Relaxed structures from a DFT study of a Ga dangling bond (backed by three As) near the interface of HfO2 on GaAs(110)

They can include metastable forms and reference structures, such as a clean host or a free molecule. Learned potentials proposed many of the starting structures, and made any amorphous part.

A reaction's end (As48Ga48H6Hf39NO78, net moment 1 μB), relaxed in r2SCAN:
220
Lattice="11.3358 0 0 0 12.0234 0 -0.0142 0.5917 27.5038" pbc="T T T"
As 7.184 0.204 0.087
Ga 8.511 2.345 0.13
As 6.9 4.33 0.252
As 1.198 0.061 0.39
As 1.331 4.039 0.46
Ga 8.714 10.366 0.513
Ga 8.486 6.144 0.605
Ga 2.668 10.136 0.604
As 1.299 8.063 0.729
As 7.348 8.319 0.655
Ga 2.668 2.013 0.808
Ga 2.658 6.019 0.822
Ga 5.935 0.182 2.271
As 9.86 2.139 2.385
Ga 5.708 4.182 2.415
As 4.337 10.252 2.394
Ga 0.008 0.189 2.526
Ga 11.319 4.064 2.526
As 4.35 6.207 2.528
Ga 5.722 8.243 2.518
As 4.351 2.112 2.571
As 9.941 6.109 2.555
As 9.964 10.208 2.6
Ga 11.261 8.161 2.721
As 7.119 0.164 4.431
Ga 8.567 2.15 4.444
Ga 2.9 10.219 4.438
As 1.468 0.185 4.5
As 7.102 4.13 4.451
As 1.491 4.161 4.459
Ga 8.488 6.141 4.521
Ga 2.89 6.184 4.523
As 7.115 8.18 4.522
Ga 2.919 2.159 4.56
As 1.485 8.193 4.573
Ga 8.511 10.196 4.553
Ga 5.702 0.155 6.424
Ga 0.047 4.176 6.443
Ga 0.038 0.177 6.511
As 9.96 2.178 6.458
Ga 5.703 4.166 6.472
As 4.301 6.176 6.525
As 9.95 6.174 6.484
Ga 5.697 8.19 6.511
As 4.276 10.187 6.468
As 9.966 10.187 6.526
As 4.302 2.159 6.551
Ga 0.035 8.182 6.552
Ga 8.531 2.176 8.439
As 1.478 4.186 8.421
As 7.135 12.176 8.408
Ga 2.855 2.16 8.525
As 7.108 4.174 8.477
Ga 2.885 6.187 8.533
Ga 8.526 6.18 8.482
As 1.462 8.175 8.535
As 7.116 8.195 8.503
Ga 2.851 10.2 8.477
Ga 8.561 10.179 8.533
As 1.431 12.193 8.535
As 9.994 2.198 10.401
Ga 0.075 4.196 10.395
Ga 5.687 12.185 10.371
As 4.256 2.151 10.52
Ga 5.64 4.176 10.457
As 9.945 6.169 10.471
Ga 0.065 8.137 10.549
Ga 5.662 8.229 10.479
As 4.218 10.21 10.493
As 10.011 10.155 10.536
As 4.275 6.206 10.557
Ga 0.035 12.2 10.576
As 7.285 12.186 12.234
Ga 8.502 2.277 12.299
As 1.537 4.168 12.35
As 7.043 4.195 12.444
Ga 8.395 6.216 12.37
As 7.038 8.231 12.476
Ga 8.574 10.124 12.511
Ga 2.748 10.199 12.507
Ga 2.916 2.13 12.606
As 1.464 8.11 12.584
Ga 2.978 6.143 12.681
As 1.384 12.223 12.659
Ga 5.662 12.103 13.939
As 10.035 2.337 14.234
Ga -0.005 4.501 14.155
As 9.681 6.243 14.413
Ga 11.177 8.204 14.416
As 4.156 10.224 14.425
Ga 5.697 4.168 14.51
Ga 5.666 8.259 14.527
As 4.346 2.073 14.582
Ga 11.133 12.216 14.622
As 9.791 10.193 14.682
As 4.324 6.191 14.769
H 8.999 2.376 15.339
O 1.185 5.085 15.403
O 6.481 11.68 15.592
H 6.605 8.503 15.749
O 7.031 4.137 15.927
O 0.396 8.043 16.317
O 0.074 0.709 16.505
Hf 4.36 11.94 16.617
Hf 8.328 5.629 16.722
Hf 1.543 6.281 16.817
O 8.656 7.892 17.198
O 9.062 3.836 17.297
Hf 10.221 9.077 17.326
O 6.524 6.316 17.393
Hf 7.231 11.627 17.375
O 3.063 1.2 17.456
O 5.841 1.203 17.459
O 2.713 10.762 17.466
O 8.514 1.327 17.641
Hf 10.377 2.337 17.612
Hf 6.914 2.875 17.57
O 3.212 7.509 17.601
O 2.868 4.944 17.694
O 5.076 3.789 17.816
O 5.362 10.529 17.786
O 8.979 10.678 17.791
Hf 4.624 5.969 17.948
O 0.197 5.547 18.011
Hf 1.283 12.197 18.048
O 1.064 2.483 18.178
Hf 3.178 3.044 18.346
Hf 3.686 9.305 18.459
O 8.684 5.954 18.742
O 0.038 10.434 18.692
Hf 7.395 7.58 18.911
O 10.795 0.955 19.113
O 10.595 7.946 19.052
O 5.262 7.79 19.196
O 7.256 11.81 19.477
O 7.162 3.221 19.602
Hf 10.521 5.937 19.617
Hf 9.329 11.692 19.595
O 10.418 3.491 19.658
O 2.123 9.072 19.842
O 7.693 9.297 19.829
O 4.947 5.269 19.904
O 1.91 0.69 19.969
O 4.31 2.165 19.989
O 2.225 3.779 20.028
O 4.171 10.367 20.197
Hf 0.708 2.428 20.428
Hf 0.14 9.147 20.373
Hf 6.258 10.474 20.594
O 7.227 6.866 20.823
O 8.934 1.258 20.946
Hf 8.772 3.412 20.89
Hf 5.529 3.484 20.851
O 0.638 6.431 21.015
O 10.116 10.606 21.097
Hf 3.474 0.616 21.208
O 9.403 5.304 21.219
Hf 5.231 6.787 21.252
O 3.261 7.085 21.415
Hf 2.208 5.203 21.521
O 5.403 12.104 21.545
O 10 8.041 21.707
Hf 3.099 9.177 21.711
O 5.261 8.833 21.858
O 0.161 1.299 22.082
O 0.865 3.723 22.107
O 4.108 4.371 22.14
O 7.196 4.368 22.056
O 1.117 8.925 22.227
O 7.493 10.834 22.305
O 2.849 1.93 22.515
O 3.005 11.088 22.517
O 5.86 2.34 22.595
Hf 8.179 6.293 22.563
Hf 9.173 9.597 22.75
Hf 9.656 0.919 22.847
O 9.307 2.999 22.795
Hf 0.17 7.263 23.08
O 5.832 6.54 23.168
Hf 6.219 12.286 23.338
O 1.755 5.904 23.365
O 7.729 8.283 23.354
O 9.984 6.046 23.629
Hf 0.943 2.433 23.746
Hf 4.206 3.114 23.789
O 10.005 11.163 23.81
Hf 7.565 3.22 23.929
Hf 5.791 8.669 23.887
O 3.496 8.895 23.941
O 7.863 1.16 23.96
O 10.246 8.618 24.194
O 5.519 10.627 24.277
O 4.53 0.96 24.384
O 7.753 5.375 24.447
Hf 3.39 11.337 24.506
O 10.714 1.458 24.601
O 3.987 5.074 24.718
O 1.727 12.456 24.683
O 2.47 3.197 24.845
O 5.861 3.53 24.941
O 0.2 4.215 24.903
Hf 5.804 5.714 25.184
O 0.883 7.287 25.173
Hf 2.03 5.265 25.271
O 0.963 9.889 25.33
Hf 9.791 5.039 25.384
Hf 11.292 11.676 25.395
O 5.638 7.652 25.545
O 8.781 3.347 25.551
Hf 2.55 8.55 25.687
H 3.614 1.927 26.077
Hf 10.72 8.567 26.098
O 3.411 10.337 26.318
O 3.1 6.757 26.423
O 9.708 6.801 26.552
O 10.021 10.436 26.617
H 4.709 2.988 26.691
N 4.076 2.223 26.929
H 6.423 8.905 26.969
H 4.698 1.462 27.215

A reaction's end (As48Ga48H6Hf39NO78, net moment 1 μB), relaxed in r2SCAN:
220
Lattice="11.3358 0 0 0 12.0234 0 -0.0142 0.5917 27.5038" pbc="T T T"
Ga 8.625 2.591 0.088
As 1.224 0.102 0.314
As 6.898 4.414 0.263
As 7.435 0.321 0.395
Ga 2.757 2.058 0.435
As 1.306 4.063 0.445
Ga 8.802 10.278 0.532
Ga 8.507 6.194 0.608
Ga 2.644 10.154 0.575
As 1.281 8.086 0.727
As 7.323 8.345 0.652
Ga 2.635 6.038 0.817
Ga 5.786 0.221 2.364
As 9.869 2.146 2.378
As 4.275 2.164 2.417
Ga 5.701 4.193 2.412
As 4.304 10.247 2.381
Ga 0.067 0.227 2.47
Ga 11.329 4.076 2.508
As 4.338 6.219 2.518
Ga 5.707 8.255 2.524
As 9.95 6.127 2.558
As 10.013 10.237 2.615
Ga 11.279 8.169 2.726
As 7.108 0.183 4.428
Ga 8.559 2.167 4.433
As 7.095 4.143 4.443
As 1.485 4.177 4.447
Ga 2.89 10.236 4.444
As 1.472 0.209 4.478
Ga 2.924 2.181 4.478
Ga 2.891 6.195 4.518
Ga 8.488 6.152 4.512
As 7.117 8.197 4.512
Ga 8.511 10.215 4.538
As 1.49 8.205 4.581
Ga 5.694 0.173 6.428
As 9.955 2.19 6.443
Ga 0.046 4.189 6.435
Ga 0.038 0.192 6.493
As 4.29 2.174 6.497
Ga 5.701 4.174 6.469
As 4.302 6.186 6.517
As 9.945 6.185 6.478
Ga 5.696 8.203 6.505
As 4.275 10.2 6.463
As 9.961 10.205 6.514
Ga 0.029 8.194 6.551
Ga 8.528 2.186 8.431
As 1.474 4.195 8.412
As 7.13 12.188 8.403
Ga 2.855 2.169 8.492
As 7.104 4.181 8.474
Ga 2.883 6.196 8.526
Ga 8.522 6.187 8.479
As 1.456 8.183 8.532
As 7.113 8.204 8.496
Ga 2.847 10.208 8.473
Ga 8.556 10.19 8.526
As 1.427 12.203 8.52
As 9.989 2.205 10.393
Ga 0.072 4.202 10.392
Ga 5.681 12.191 10.368
As 4.249 2.157 10.498
Ga 5.637 4.181 10.459
As 4.272 6.211 10.547
As 9.94 6.173 10.469
Ga 0.06 8.142 10.549
Ga 5.659 8.234 10.477
As 4.213 10.215 10.489
As 10.006 10.161 10.527
Ga 0.032 12.206 10.569
As 7.282 12.188 12.226
Ga 8.496 2.281 12.295
As 1.53 4.172 12.347
Ga 8.39 6.213 12.373
As 7.032 4.195 12.453
As 7.035 8.231 12.474
Ga 8.573 10.125 12.509
Ga 2.743 10.202 12.508
Ga 2.91 2.132 12.592
As 1.461 8.111 12.581
Ga 2.978 6.144 12.675
As 1.377 12.227 12.653
Ga 5.659 12.107 13.931
As 10.026 2.336 14.233
Ga -0.007 4.497 14.161
As 9.674 6.236 14.417
Ga 11.176 8.194 14.419
As 4.157 10.225 14.42
Ga 5.69 4.163 14.534
Ga 5.654 8.248 14.525
As 4.336 2.069 14.569
Ga 11.131 12.219 14.63
As 9.795 10.19 14.676
As 4.306 6.185 14.766
H 8.988 2.383 15.337
O 1.179 5.067 15.417
O 6.482 11.7 15.582
H 6.6 8.484 15.743
O 7.016 4.126 15.95
O 0.397 8.03 16.312
O 0.082 0.717 16.506
Hf 4.355 11.949 16.616
Hf 8.319 5.619 16.736
Hf 1.546 6.264 16.832
O 8.653 7.886 17.198
O 9.041 3.825 17.312
Hf 10.223 9.068 17.321
O 6.516 6.295 17.425
Hf 7.223 11.625 17.368
O 3.072 1.21 17.471
O 5.835 1.206 17.466
O 2.714 10.771 17.465
Hf 10.376 2.344 17.619
Hf 6.894 2.881 17.629
O 3.219 7.496 17.61
O 8.521 1.318 17.683
O 2.858 4.936 17.73
O 5.062 3.802 17.813
O 5.362 10.522 17.758
O 8.963 10.661 17.781
O 0.192 5.541 18.023
Hf 4.616 5.947 18.006
Hf 1.29 12.212 18.058
O 1.068 2.489 18.185
Hf 3.2 3.038 18.391
Hf 3.687 9.304 18.446
O 8.703 5.957 18.745
O 0.036 10.446 18.673
Hf 7.405 7.569 18.917
O 10.622 7.95 19.041
O 10.805 0.956 19.113
O 5.262 7.759 19.215
O 7.241 11.797 19.466
O 10.396 3.484 19.641
Hf 10.543 5.947 19.644
Hf 9.322 11.704 19.567
O 7.089 3.236 19.656
O 2.126 9.077 19.829
O 7.685 9.281 19.85
O 1.927 0.71 19.984
O 4.857 5.232 19.987
O 4.32 2.176 20.053
O 2.232 3.76 20.055
O 4.195 10.328 20.181
Hf 0.687 2.439 20.411
Hf 0.145 9.173 20.36
Hf 6.256 10.477 20.599
O 7.227 6.83 20.817
O 8.912 1.256 20.922
Hf 8.742 3.404 20.868
O 0.661 6.396 21.042
Hf 5.469 3.474 21.056
O 10.113 10.628 21.079
O 9.392 5.288 21.215
Hf 5.237 6.806 21.246
Hf 3.456 0.658 21.273
O 3.265 7.087 21.444
Hf 2.287 5.162 21.572
O 5.386 12.094 21.57
O 10.025 8.048 21.662
Hf 3.107 9.176 21.698
O 5.271 8.836 21.867
O 0.161 1.283 22.05
O 0.847 3.727 22.09
O 7.195 4.339 22.091
O 1.122 8.941 22.212
O 4.072 4.303 22.309
O 7.514 10.845 22.296
O 3.021 11.071 22.52
O 2.869 1.893 22.649
Hf 8.184 6.277 22.564
O 5.863 2.295 22.741
Hf 9.183 9.585 22.719
Hf 9.659 0.889 22.809
O 9.321 2.975 22.77
Hf 0.196 7.253 23.042
O 5.826 6.522 23.173
O 7.738 8.272 23.326
Hf 6.25 12.249 23.347
O 1.78 5.913 23.382
O 9.988 6.085 23.608
Hf 0.898 2.464 23.705
O 10.021 11.147 23.784
Hf 7.591 3.182 23.922
Hf 5.803 8.652 23.894
O 3.51 8.901 23.947
O 7.896 1.122 23.988
Hf 4.193 2.954 24.198
O 10.257 8.623 24.16
O 5.571 10.592 24.308
O 7.796 5.372 24.439
O 4.59 0.859 24.489
Hf 3.379 11.304 24.518
O 10.702 1.449 24.574
O 1.732 12.432 24.683
O 2.317 3.27 24.829
O 0.13 4.267 24.885
O 3.985 5.015 24.905
O 5.977 3.591 24.983
Hf 5.811 5.704 25.163
O 0.881 7.298 25.166
Hf 1.99 5.279 25.291
O 0.977 9.894 25.322
Hf 9.76 5.087 25.379
Hf 11.304 11.687 25.364
O 8.796 3.337 25.576
O 5.662 7.647 25.557
Hf 2.555 8.546 25.68
Hf 10.735 8.576 26.055
O 3.427 10.317 26.334
O 3.09 6.791 26.446
O 9.695 6.85 26.548
N 4.145 2.533 26.579
O 10.017 10.439 26.599
H 6.531 0.586 26.713
H 4.516 1.589 26.665
H 4.91 3.105 26.934
H 6.435 8.944 26.939

A reaction's end (As48Ga48H6Hf39NO78, net moment 1 μB), relaxed in r2SCAN:
220
Lattice="11.3358 0 0 0 12.0234 0 -0.0142 0.5917 27.5038" pbc="T T T"
As 7.093 0.087 0.016
Ga 8.323 2.199 0.083
As 1.24 0.073 0.305
Ga 2.76 2.029 0.436
As 1.324 4.046 0.423
As 7.035 4.323 0.41
Ga 8.724 10.346 0.485
Ga 2.662 10.126 0.576
Ga 8.556 6.218 0.653
As 1.289 8.063 0.72
As 7.334 8.318 0.663
Ga 2.654 6.022 0.784
Ga 5.864 0.175 2.216
As 9.852 2.157 2.222
Ga 0.045 0.206 2.426
As 4.295 2.104 2.406
As 4.32 10.232 2.372
Ga 0.001 4.075 2.467
Ga 5.676 4.152 2.484
As 4.339 6.19 2.5
Ga 5.707 8.229 2.518
As 9.982 6.13 2.591
As 9.978 10.236 2.566
Ga 11.284 8.194 2.713
Ga 8.535 2.14 4.324
As 1.454 0.196 4.445
As 7.093 0.159 4.363
As 1.483 4.144 4.419
Ga 2.894 10.228 4.416
Ga 2.931 2.148 4.452
As 7.103 4.131 4.465
Ga 8.487 6.148 4.522
Ga 2.879 6.175 4.492
As 7.116 8.186 4.506
Ga 8.512 10.209 4.513
As 1.494 8.199 4.566
Ga 5.703 0.165 6.387
As 9.946 2.171 6.353
Ga 0.043 4.167 6.408
As 4.272 10.198 6.442
Ga 0.035 0.177 6.467
As 4.286 2.158 6.481
Ga 5.694 4.16 6.478
As 4.294 6.174 6.495
As 9.952 6.172 6.478
Ga 0.034 8.184 6.539
Ga 5.688 8.194 6.491
As 9.959 10.189 6.494
Ga 8.527 2.175 8.369
As 1.469 4.181 8.392
As 7.129 12.178 8.374
Ga 2.854 2.157 8.479
As 7.104 4.172 8.471
Ga 2.878 6.184 8.507
Ga 8.522 6.18 8.475
As 1.458 8.177 8.521
As 7.108 8.195 8.484
Ga 2.847 10.204 8.457
Ga 8.556 10.18 8.508
As 1.421 12.195 8.499
As 9.985 2.198 10.345
Ga 5.683 12.186 10.348
Ga 0.071 4.194 10.377
As 4.247 2.15 10.488
Ga 5.637 4.172 10.458
As 4.27 6.202 10.531
As 9.941 6.168 10.464
Ga 0.062 8.138 10.542
Ga 5.656 8.229 10.466
As 4.21 10.213 10.476
As 10.004 10.154 10.515
Ga 0.028 12.202 10.553
As 7.283 12.184 12.209
Ga 8.5 2.277 12.261
As 1.526 4.169 12.339
Ga 8.389 6.209 12.369
As 7.033 4.189 12.451
As 7.031 8.227 12.464
Ga 8.572 10.121 12.501
Ga 2.744 10.206 12.503
Ga 2.907 2.128 12.585
As 1.462 8.111 12.577
As 1.369 12.227 12.645
Ga 2.977 6.141 12.662
Ga 5.671 12.108 13.928
As 10.018 2.337 14.212
Ga 11.325 4.498 14.158
As 9.67 6.237 14.417
Ga 11.176 8.193 14.42
As 4.163 10.23 14.414
Ga 5.692 4.161 14.54
Ga 5.65 8.244 14.517
As 4.339 2.065 14.562
Ga 11.123 12.226 14.634
As 9.793 10.191 14.675
As 4.3 6.183 14.758
H 8.965 2.394 15.3
O 1.169 5.063 15.424
O 6.499 11.712 15.581
H 6.602 8.476 15.732
O 7.014 4.127 15.962
O 0.395 8.026 16.313
O 0.077 0.729 16.512
Hf 4.356 11.958 16.612
Hf 8.316 5.626 16.742
Hf 1.548 6.262 16.836
O 8.648 7.901 17.209
O 9.044 3.829 17.316
Hf 10.226 9.074 17.323
O 6.515 6.303 17.432
Hf 7.218 11.624 17.375
O 3.075 1.218 17.472
O 5.841 1.21 17.47
O 2.724 10.779 17.467
Hf 10.378 2.352 17.639
Hf 6.902 2.886 17.648
O 3.223 7.502 17.615
O 8.526 1.32 17.712
O 2.865 4.936 17.734
O 5.366 10.524 17.743
O 5.07 3.802 17.829
O 8.96 10.664 17.803
O 0.198 5.542 18.036
Hf 4.62 5.952 18.022
Hf 1.291 12.215 18.062
O 1.069 2.491 18.195
Hf 3.211 3.038 18.401
Hf 3.699 9.312 18.451
O 8.704 5.968 18.747
O 0.054 10.448 18.66
Hf 7.402 7.579 18.93
O 10.631 7.957 19.041
O 10.807 0.959 19.13
O 5.26 7.761 19.221
O 7.23 11.805 19.482
Hf 10.539 5.952 19.649
Hf 9.309 11.725 19.578
O 7.105 3.249 19.68
O 10.393 3.485 19.662
O 2.141 9.09 19.834
O 7.674 9.284 19.884
O 1.932 0.71 19.989
O 4.872 5.227 19.996
O 4.336 2.173 20.069
O 2.238 3.755 20.059
O 4.21 10.359 20.188
Hf 0.692 2.436 20.419
Hf 0.153 9.186 20.355
Hf 6.263 10.496 20.642
O 7.224 6.82 20.822
Hf 8.747 3.41 20.91
O 8.908 1.27 20.955
O 0.661 6.391 21.041
Hf 5.479 3.47 21.078
O 10.117 10.635 21.069
O 9.382 5.299 21.224
Hf 3.466 0.647 21.279
Hf 5.236 6.803 21.263
O 3.264 7.086 21.437
Hf 2.29 5.162 21.567
O 5.399 12.116 21.624
O 10.044 8.065 21.652
Hf 3.116 9.178 21.702
O 5.274 8.836 21.866
O 0.153 1.287 22.061
O 0.856 3.723 22.095
O 7.202 4.332 22.136
O 1.13 8.941 22.213
O 4.073 4.298 22.298
O 7.535 10.872 22.328
O 3.023 11.066 22.529
Hf 8.157 6.268 22.58
O 2.88 1.885 22.654
Hf 9.191 9.589 22.715
Hf 9.655 0.896 22.837
O 5.898 2.316 22.803
O 9.323 2.994 22.833
Hf 0.195 7.261 23.031
O 5.836 6.521 23.182
O 7.742 8.273 23.31
O 1.775 5.92 23.369
Hf 6.262 12.26 23.407
O 9.976 6.091 23.601
Hf 0.906 2.456 23.709
O 10.038 11.15 23.781
Hf 5.81 8.639 23.899
O 3.515 8.876 23.941
O 7.918 1.136 24.046
Hf 7.601 3.184 23.998
Hf 4.203 2.961 24.218
O 10.242 8.619 24.165
O 5.555 10.582 24.297
O 4.586 0.865 24.507
O 7.82 5.342 24.48
Hf 3.391 11.31 24.525
O 10.704 1.457 24.597
O 1.729 12.425 24.68
O 2.319 3.268 24.831
O 3.984 5.02 24.838
O 0.13 4.274 24.878
O 5.989 3.587 25.058
Hf 5.802 5.693 25.241
O 0.864 7.293 25.155
Hf 2.002 5.282 25.267
O 0.956 9.886 25.322
Hf 9.78 5.13 25.369
Hf 11.303 11.691 25.373
O 5.729 7.656 25.573
Hf 2.537 8.545 25.658
O 8.831 3.374 25.789
Hf 10.73 8.596 26.058
O 3.417 10.303 26.324
O 3.085 6.793 26.41
N 4.14 2.561 26.579
O 9.729 6.82 26.576
O 10.009 10.444 26.595
H 4.619 1.666 26.692
H 4.835 3.218 26.926
H 6.44 8.828 26.956
H 5.314 5.432 27.158

A reaction's end (As48Ga48H6Hf39NO78, net moment 1 μB), relaxed in r2SCAN:
220
Lattice="11.3358 0 0 0 12.0234 0 -0.0142 0.5917 27.5038" pbc="T T T"
As 7.185 0.201 0.087
Ga 8.511 2.342 0.134
As 6.902 4.328 0.252
As 1.199 0.061 0.39
As 1.331 4.039 0.461
Ga 8.714 10.364 0.514
Ga 8.486 6.144 0.605
Ga 2.669 10.136 0.604
As 1.299 8.063 0.728
As 7.348 8.318 0.656
Ga 2.668 2.015 0.809
Ga 2.658 6.02 0.822
Ga 5.935 0.18 2.271
As 9.861 2.139 2.387
Ga 5.709 4.182 2.415
As 4.337 10.251 2.395
Ga 0.009 0.188 2.526
Ga 11.319 4.064 2.527
As 4.35 6.206 2.528
Ga 5.722 8.242 2.518
As 4.351 2.112 2.571
As 9.941 6.109 2.556
As 9.965 10.208 2.601
Ga 11.262 8.161 2.721
As 7.12 0.163 4.431
Ga 8.566 2.149 4.445
Ga 2.901 10.218 4.439
As 1.468 0.184 4.5
As 7.102 4.129 4.451
As 1.491 4.16 4.459
Ga 8.488 6.14 4.521
Ga 2.89 6.183 4.523
As 7.115 8.18 4.523
Ga 2.92 2.158 4.56
As 1.485 8.192 4.574
Ga 8.512 10.195 4.553
Ga 5.703 0.154 6.424
Ga 0.047 4.175 6.443
Ga 0.038 0.176 6.511
As 9.96 2.177 6.458
Ga 5.704 4.165 6.472
As 4.301 6.175 6.525
As 9.95 6.173 6.484
Ga 5.697 8.189 6.511
As 4.276 10.186 6.468
As 9.967 10.186 6.527
As 4.302 2.158 6.551
Ga 0.035 8.18 6.552
Ga 8.532 2.176 8.44
As 1.478 4.185 8.421
As 7.135 12.175 8.409
Ga 2.855 2.159 8.525
As 7.108 4.173 8.478
Ga 2.885 6.186 8.533
Ga 8.526 6.179 8.482
As 1.462 8.174 8.535
As 7.116 8.194 8.503
Ga 2.851 10.199 8.477
Ga 8.561 10.179 8.533
As 1.431 12.192 8.535
As 9.994 2.198 10.402
Ga 0.075 4.196 10.395
Ga 5.687 12.184 10.371
As 4.257 2.15 10.52
Ga 5.64 4.176 10.457
As 9.945 6.168 10.471
Ga 0.065 8.136 10.549
Ga 5.662 8.228 10.479
As 4.217 10.209 10.494
As 10.011 10.154 10.536
As 4.275 6.205 10.557
Ga 0.035 12.199 10.576
As 7.285 12.186 12.234
Ga 8.502 2.277 12.3
As 1.537 4.167 12.35
As 7.043 4.195 12.444
Ga 8.395 6.216 12.37
As 7.038 8.231 12.476
Ga 8.574 10.124 12.511
Ga 2.748 10.198 12.508
Ga 2.917 2.129 12.606
As 1.464 8.11 12.585
Ga 2.978 6.143 12.681
As 1.384 12.223 12.659
Ga 5.663 12.104 13.939
As 10.036 2.337 14.235
Ga -0.005 4.501 14.155
As 9.681 6.243 14.413
Ga 11.176 8.204 14.416
As 4.156 10.224 14.425
Ga 5.698 4.168 14.51
Ga 5.666 8.259 14.527
As 4.346 2.074 14.582
Ga 11.133 12.216 14.622
As 9.791 10.193 14.682
As 4.324 6.191 14.769
H 9.003 2.375 15.342
O 1.187 5.085 15.403
O 6.483 11.681 15.591
H 6.604 8.502 15.749
O 7.031 4.137 15.926
O 0.396 8.043 16.317
O 0.073 0.709 16.505
Hf 4.36 11.941 16.617
Hf 8.328 5.629 16.722
Hf 1.543 6.281 16.817
O 8.655 7.893 17.198
O 9.061 3.836 17.298
Hf 10.221 9.077 17.325
O 6.524 6.316 17.393
Hf 7.23 11.627 17.375
O 3.062 1.2 17.455
O 5.84 1.203 17.458
O 2.713 10.763 17.466
O 8.513 1.328 17.642
Hf 10.377 2.337 17.612
Hf 6.913 2.875 17.57
O 3.211 7.51 17.601
O 2.868 4.944 17.695
O 5.075 3.79 17.815
O 5.362 10.529 17.784
O 8.978 10.678 17.791
Hf 4.624 5.97 17.948
O 0.196 5.546 18.01
Hf 1.282 12.197 18.048
O 1.064 2.483 18.178
Hf 3.177 3.045 18.346
Hf 3.686 9.305 18.459
O 8.684 5.955 18.742
O 0.039 10.434 18.691
Hf 7.395 7.58 18.911
O 10.794 0.955 19.113
O 10.596 7.947 19.051
O 5.261 7.79 19.196
O 7.255 11.81 19.477
O 7.161 3.221 19.602
Hf 10.521 5.937 19.617
Hf 9.328 11.693 19.595
O 10.418 3.49 19.658
O 2.123 9.073 19.842
O 7.693 9.297 19.83
O 4.947 5.269 19.904
O 1.91 0.69 19.969
O 4.31 2.165 19.989
O 2.225 3.778 20.028
O 4.172 10.367 20.196
Hf 0.707 2.428 20.427
Hf 0.139 9.148 20.373
Hf 6.258 10.474 20.595
O 7.226 6.866 20.823
O 8.933 1.259 20.946
Hf 8.772 3.412 20.89
Hf 5.528 3.484 20.852
O 0.638 6.43 21.015
O 10.116 10.606 21.097
Hf 3.474 0.617 21.208
O 9.402 5.304 21.218
Hf 5.23 6.787 21.252
O 3.26 7.086 21.414
Hf 2.208 5.203 21.521
O 5.402 12.104 21.545
O 10 8.042 21.706
Hf 3.099 9.177 21.711
O 5.261 8.833 21.858
O 0.161 1.299 22.082
O 0.864 3.723 22.107
O 4.108 4.372 22.14
O 7.196 4.368 22.056
O 1.117 8.926 22.226
O 7.494 10.836 22.305
O 2.848 1.93 22.515
O 3.005 11.088 22.517
O 5.859 2.34 22.595
Hf 8.178 6.294 22.562
Hf 9.173 9.597 22.75
Hf 9.655 0.919 22.846
O 9.307 3 22.794
Hf 0.17 7.263 23.079
O 5.831 6.541 23.169
Hf 6.218 12.287 23.339
O 1.755 5.904 23.364
O 7.729 8.283 23.352
O 9.984 6.047 23.628
Hf 0.942 2.434 23.746
Hf 4.206 3.114 23.79
O 10.005 11.164 23.809
Hf 7.566 3.221 23.93
Hf 5.79 8.669 23.887
O 3.497 8.894 23.941
O 7.863 1.161 23.961
O 10.246 8.618 24.193
O 5.518 10.628 24.276
O 4.529 0.961 24.385
O 7.754 5.376 24.447
Hf 3.389 11.338 24.507
O 10.713 1.459 24.601
O 3.987 5.074 24.719
O 1.726 12.458 24.683
O 2.469 3.197 24.844
O 5.862 3.531 24.94
O 0.199 4.217 24.902
Hf 5.804 5.715 25.184
O 0.883 7.287 25.172
Hf 2.029 5.265 25.271
O 0.963 9.89 25.329
Hf 9.791 5.041 25.383
Hf 11.292 11.677 25.395
O 5.641 7.652 25.546
O 8.782 3.35 25.55
Hf 2.55 8.55 25.687
H 3.613 1.934 26.077
Hf 10.721 8.568 26.098
O 3.411 10.337 26.318
O 3.101 6.757 26.423
O 9.709 6.802 26.552
O 10.022 10.437 26.617
H 4.706 2.998 26.691
N 4.076 2.231 26.929
H 6.424 8.906 26.97
H 4.701 1.471 27.212
